Within HSE06 on r²SCAN geometries, an O atom (bonded to 1 In and 2 Ga; 2.17 Å from the defect) at interstitial H (charge -1; as a hydroxyl; nearest metals In at 2.7 Å, In at 2.8 Å, In at 2.8 Å, Ga at 2.8 Å and Ga at 2.9 Å) in underdense amorphous InGaZnO4 of density 4.75 g/cm³ (remark: such values missed their lab check; a learned potential made the glass; it may ionize in a larger cell; metals trap two of the electrons, and in HSE06 such forms are almost never as stable as charge +1; includes a lasting rearrangement of the glass) is found to have a ¹⁷O NMR quadrupolar coupling parameter C_Q of 5.74 MHz.